r2SCAN ΔSCF run on zinc-blende InP (F-43m), substitutional scandium impurity at the indium site, charge 0, atom: P with 1 Sc at 2.55 Å and 3 In at 2.56 Å, 2.5 Å from the defect (remark: such values missed their lab check, which had only other elements; one k-point can split like atoms by about 0.3 eV) finished: P 2p binding energy shift with respect to the pristine bulk = -0.25 eV, P 2p initial-state CLS vs. defect-free bulk = -0.35 eV, final-state contribution to the P 2p core-level shift relative to the perfect crystal = 0.10 eV
PBEsol ΔSCF on r2SCAN geometries run on 3C-GaP, substitutional zinc impurity at the gallium site, charge -1, atom: P with 3 Ga at 2.34 Å and 1 Zn at 2.35 Å, 2.3 Å from the defect (remark: such values missed their lab check, which had only other elements; one k-point can split like atoms by about 0.3 eV) finished: P 2p binding energy shift with respect to the pristine bulk = -0.56 eV